Simulation summary

non-crystalline InGaZnO4 formed by cooling at 270 kelvin per picosecond, O atom (bonded to 1 In and 2 Ga; 2.85 Å from the defect) at interstitial H (charge -1; as a hydroxyl; nearest metals Ga at 2.5 Å, Ga at 2.6 Å, Zn at 2.6 Å, Ga at 2.8 Å and Zn at 2.9 Å) by r2SCAN (remark: not checked against measurements; a learned potential made the glass; it may ionize in a larger cell; metals trap two of the electrons, and in HSE06 such forms are almost never as stable as charge +1; without the cell's charged background, about 0.2 eV higher per unit of positive charge; with the core hole its sign may differ) => initial-state O 1s core-level binding energy shift relative to the O average in the defect-free film 0.13 eV, initial-state O 1s core-level binding energy shift relative to the same atom in the defect-free structure -0.03 eV